{"compound": "tetragonal VNi", "space_group": "P4/nmm", "system": "substitutional Co on the Ni site, site fraction 1/16", "method": "r2SCAN+rVV10", "density of states within about 0.4 eV of the Fermi level [states/eV per atom]": 0.836}
{"compound": "1T-TiTe2", "space_group": "P-3m1", "system": "substitutional Ge on the Ti site, Ge doping level: 5.56%", "method": "r2SCAN+rVV10", "density of states within about 0.4 eV of the Fermi level [states/eV per atom]": 0.419}